Computed values

DFT (PBEsol) gives a (10-10) surface slab of strontium platinum copper silicide SrPt2CuSi2 (~11 Å thick, indexed on the ordered crystal's axes, outermost Pt replaced by Ni) a work function Φ of 4.42 eV. DFT-LDA predicts that a (10-10)-oriented hexagonal magnesium yttrium platinum silicide Mg3Y3PtSi2 surface (P-62m) (6.2 Å thick layer) has a work function Φ of 2.75 eV. HSE06 hybrid DFT gives the (010) surface of BaPdIn (C2/m) (9.5 Å film) a work function Φ of 3.04 eV. r2SCAN meta-GGA gives a (110)-oriented tetragonal hafnium titanium nitride Hf3Ti2N5 surface (I4/mmm) (8.8 Å thick layer) a work function Φ of 2.07 eV. HSE06 hybrid DFT predicts that a (11-20)-oriented rhombohedral ZrHf3C2N2 surface (R3m) (6.5 Å thick layer) has a work function Φ of 3.16 eV. optB88-vdW predicts that a (100)-oriented orthorhombic intermetallic PdAu surface (Pmma) (9.3 Å thick layer) has a work function Φ of 5.65 eV. r2SCAN meta-GGA predicts that a (0001)-oriented rhombohedral intermetallic PtNi2Cu3 surface (R-3m) (6.3 Å thick layer) has a work function Φ of 4.98 eV. HSE06 hybrid DFT predicts that the (100) surface of Rh2Pd (I4/mmm) (8.1 Å film) has a work function Φ of 4.62 eV. DFT (PBEsol) predicts that a (10-10)-oriented rhombohedral intermetallic Mg4IrRh3 surface (R-3m) (3.8 Å thick layer) has a work function Φ of 3.18 eV. DFT (PBEsol) gives a (100)-oriented monoclinic intermetallic Pd3Au2AgSn6 surface (C2/m) (19.8 Å thick layer) a work function Φ of 4.39 eV. HSEsol predicts that a (110)-oriented cubic intermetallic MgScNiCu surface (F-43m) (4.4 Å thick layer) has a work function Φ of 3.26 eV. HSE12 gives a (101)-oriented tetragonal tantalum niobium silicide TaNb2Si2 surface (P4/mbm) (12.3 Å thick layer) a work function Φ of 3.82 eV. HSE06 hybrid DFT gives a (110)-oriented monoclinic intermetallic La8AgCu2 surface (C2/m) (14.8 Å thick layer) a work function Φ of 2.68 eV. r2SCAN meta-GGA gives a 2D sheet of monoclinic HfSbSe4 (C2/m) (2-layer-thick film) (remark: doubtful) a work function Φ of 5.76 eV. SCAN+rVV10 predicts that a (100)-oriented tetragonal intermetallic MoFeRhNi surface (I-4m2) (9.1 Å thick layer) (remark: doubtful) has a work function Φ of 4.69 eV. DFT (PBEsol) gives a (100)-oriented orthorhombic intermetallic RuIn3 surface (Pnma) (3.6 Å thick layer) a work function Φ of 3.51 eV. HSE06 hybrid DFT gives a (101)-oriented tetragonal ruthenium cobalt silicide RuCo4Si5 surface (P4/mmm) (11.1 Å thick layer) (remark: doubtful) a work function Φ of 4.70 eV. HSE06 hybrid DFT predicts that the (10-10) surface of TaWN (P31m) (18.0 Å film) has a work function Φ of 4.27 eV. DFT (PBEsol) gives the (11-20) surface of Hf2VCN2 (P3m1) (4.7 Å film) a work function Φ of 3.48 eV. rVV10 predicts that the (110) surface of Zr4CN3 (P4/mmm) (11.5 Å film) has a work function Φ of 2.75 eV. HSE06 hybrid DFT gives the (10-10) surface of VAl5 (P6322) (8.4 Å film) a work function Φ of 3.94 eV. r2SCAN+rVV10 predicts that a (010)-oriented monoclinic intermetallic HfTiNi2 surface (P21/m) (9.9 Å thick layer) has a work function Φ of 4.23 eV. HSE06 hybrid DFT predicts that a (110)-oriented orthorhombic strontium calcium germanide SrCa3Ge2 surface (Pmc21) (4.3 Å thick layer) (remark: doubtful: the k-mesh, or the interpolation on it, may be too coarse) has a work function Φ of 2.58 eV. HSE06 hybrid DFT gives the (110) surface of MgLaCuZn (F-43m) (7.3 Å film) a work function Φ of 3.07 eV.